Computed values

Sr2NbZrO6 (P4/mmm) | MACE-MPA-0 (machine-learned potential) | C44: 58.75 GPa